1. Ca2YBiO6 (calcium yttrium bismuth oxide) in R3, no. 146: AFQMC on the volume (with the RPA's size correction) bulk modulus from auxiliary-field quantum Monte Carlo 126.5 GPa, AFQMC equilibrium volume 14.17 Å³ per atom, ΔV/V (AFQMC − DFT) -0.6 %